DFT results

trigonal ZnMg8Se9 (P3m1) | r2SCAN+rVV10 | formation energy from the elements: -1.36 eV atom⁻¹
KMoN2 (C2/c) | r2SCAN+rVV10 | formation energy from the elements: -0.54 eV atom⁻¹
Co4Ni15OsPt20 (I4/m) | PBEsol | formation energy from the elements: -0.06 eV atom⁻¹
tetragonal SnTiPbO6 (P42nm) | r2SCAN+rVV10 | formation energy from the elements: -2.08 eV atom⁻¹
monoclinic Ni2ThY2 (C2/m) | r2SCAN | formation energy from the elements: -0.32 eV atom⁻¹
CaCuMg14O16 (Pmmm) | r2SCAN+U+rVV10 | formation energy from the elements: -2.89 eV atom⁻¹
rhombohedral Be4BO4N (R3m) | HSE06+D3 | formation energy from the elements: -2.52 eV atom⁻¹
triclinic Mo2V2O11 (P1) | r2SCAN+rVV10 | formation energy from the elements: -2.26 eV atom⁻¹
orthorhombic AlGa2Pt4Ge (Pmn21) | OFR2 | formation energy from the elements: -0.70 eV atom⁻¹
Sm2LuMnO6 (P21/c) | r2SCAN+U | formation energy from the elements: -3.40 eV atom⁻¹
RbCeSnSe4 (P4/nbm) | r2SCAN | formation energy from the elements: -1.29 eV atom⁻¹
trigonal AlBPN (P3m1) | HSE06 | formation energy from the elements: -0.83 eV atom⁻¹
tetragonal Hg2Ag3NaGe2S8 (P-4) | r2SCAN | formation energy from the elements: -0.42 eV atom⁻¹
orthorhombic TaLaC2 (Pnma) | r2SCAN | formation energy from the elements: -0.44 eV atom⁻¹
hexagonal NiCo2Sb3 (P63/mcm) | r2SCAN | formation energy from the elements: -0.10 eV atom⁻¹
rhombohedral Hf2N3H2 (R-3m) | rev-vdW-DF2 | formation energy from the elements: -1.21 eV atom⁻¹
rhombohedral Hf14MgN14Cl14 (R-3) | r2SCAN | formation energy from the elements: -2.06 eV atom⁻¹
hexagonal W6Ga2N9 (P-62m) | r2SCAN | formation energy from the elements: -0.42 eV atom⁻¹
cubic SnIn26MoP26 (F-43m) | r2SCANh | formation energy from the elements: -0.27 eV atom⁻¹
Cd2SiO4 (R-3) | r2SCAN+rVV10 | formation energy from the elements: -2.04 eV atom⁻¹
triclinic V6Cu2O15 (P-1) | r2SCAN | formation energy from the elements: -2.29 eV atom⁻¹
triclinic VHgO3 (P1) | r2SCAN+rVV10 | formation energy from the elements: -1.87 eV atom⁻¹
orthorhombic CuCsS (Pnma) | r2SCAN+rVV10 | formation energy from the elements: -0.86 eV atom⁻¹
cubic Au12YLi3 (Im-3m) | r2SCAN | formation energy from the elements: -0.41 eV atom⁻¹